DFT results

Crystal; Space group; System; Functional; Remark; Result
aqueous [Ru(CH4N2O)(H2O)5]³⁺; -; "octahedral, doublet, ligand bound by 1 carbonyl O; ligand, in any protonation state: urea"; B3LYP-D4/C-PCM with 12 explicit outer waters; -; "mean bond length from Ru to the ligand's carbonyl O 2.022 Å; Ru–water bond distance (avg.) 2.063 Å; total number of HBs donated to the outer solvating waters 11; number of H-bonds accepted from outer-shell waters 3"
hydrogen interstitial (H_i) in amorphous In-Zn oxide with In:Zn = 1:1; -; 162-atom model no. 1, EF = E_CBM, chemical potential from ½H₂; HISS; "a learned potential made the glass; not checked against measurements"; "formation energy at the most stable site in charge state +1 -0.94 eV; minimum E_form over sites (q = -1, non-hydride structures omitted at q = -1) 0.64 eV"
carbon (C); Fd3̄m; substitutional Na, q = +1, S = 2/2, without phonon–carrier scattering, n_def = 1×10²⁰ cm⁻³; r²SCAN + T-matrix and Boltzmann transport; "this method missed its lab check on dopants that give free carriers; leaves out scattering by the defect's spin or reorientation; rough, as its spin state depends on the k-points"; "average defect scattering rate of 4 THz phonons from mass contrast alone 0.038 ns⁻¹; average defect scattering rate of 6 THz phonons from mass contrast alone 0.21 ns⁻¹; average defect scattering rate of 8 THz phonons from mass contrast alone 0.80 ns⁻¹; average defect scattering rate of 12 THz phonons from mass contrast alone 7.4 ns⁻¹; average defect scattering rate of 16 THz phonons from mass contrast alone 49 ns⁻¹; average defect scattering rate of 24 THz phonons from mass contrast alone 44 ns⁻¹"
perovskite modification of SrZrO₃; -; (111)-oriented film under 0% biaxial strain, Pnma phase; LDA; not checked against measurements; "energy of the strained cell relative to the stress-free cell 0.8 meV per formula unit; mean biaxial stress (negative if compressive) 0.5 GPa"
tetragonal (P42/nmc) HfO2 with La on 6.25% of the cation sites and W on 3.12% of the cation sites; -; stress-free, one quasi-random Hf29La2WO64 cell; r²SCAN+rVV10; the tetragonal cell is distorted, and is tetragonal only on average; "mean net Bader charge of La 2.16 e; mean net Bader charge of Hf 2.73 e; mean net Bader charge of W 3.09 e; mean net Bader charge of O -1.35 e"
CCHC(C)CO(a) → CCHCC(a) + CO(a) on the ruthenium (101̄1) surface; -; -; RPBE//rev-vdW-DF2; -; activation energy from the adsorbed reactant 0.52 eV
clean Cu(111) surface; -; "tetraisopropoxohafnium adsorbed on a full inhibitor layer of acetylacetone (enol) (bound by Hacac → C5H7O2* + ½ H2; 2.7 per nm²), less one molecule per cell,, A = 1.48 nm², P = 10 Pa"; transition-state theory on rev-vdW-DF2//r²SCAN+rVV10; "not checked against measurements; with estimated vibrations"; common logarithm of the fraction of sites occupied by the intact molecule at equilibrium at 250 °C, disregarding reactions -10.6
(001) twin boundary in m-HfO₂; -; -; HSE06; "from thin grains and few k-points, so it can be tenths of an eV off; may depend on the cell's size"; "calculated band gap 5.90 eV; position of the highest occupied level relative to the bulk valence band edge -0.07 eV; lowest unoccupied state energy referenced to the bulk conduction-band minimum 0.15 eV"
aqueous Si–N bond cleavage in Si(NH₂)F₂-NH₂ (Si3N4 cluster model) by H2O with the assistance of H₃PO₄; -; associative attack at 1 molar etchant, with 3 more water molecules included explicitly; LC-ωPBE-D3(BJ)/SMD//B3LYP-D4; this method missed its lab check; "Gibbs energy of the seventh transition state relative to the separated reactants (Si-N breaks, 25 °C) -27.8 kJ/mol; G(product complex) − G(separated reactants) at 25 °C -97.1 kJ mol⁻¹"
HfN; Fm-3m; Ru migration by the vacancy mechanism, on Hf's site, paired with a vacancy of Hf; r2SCAN; "not checked against measurements; a lower path may be missing; activation energies built on it missed their lab check"; "3D migration barrier 2.71 eV; peak energy of the highest impurity–vacancy exchange step, measured from the most strongly bound impurity–vacancy pair 2.71 eV"
β-Ga2O3; C2/m; Te on O's site, on the O site with 3 Ga neighbours at a mean 1.91 Å, net spin 1 μB at charge +5 and 0 μB at charge +4; HISS; "it has rearranged away from the named sites; one charge is never the lowest (negative U); the same atoms are lower as another defect; an unsure charge correction; such values missed their lab check"; 0 K emission peak width (FWHM) for capture of a CBM electron by the +5 charge state 0.48 eV
the reaction SiHN(C(CH3)(NCH3))(CH3)* → Me-amd* + SiH* on Ni/Si-terminated NiSi(111); -; Me-amd: N,N'-dimethylacetamidinate; rev-vdW-DF2; the saddle has no imaginary mode on a rigid slab; "nitrogen-silicon distance in the activated complex (bond being broken) 1.99 Å; q_Bader(ads) at the TS -0.39 e; ZPVE correction to the forward barrier height 0.00 eV"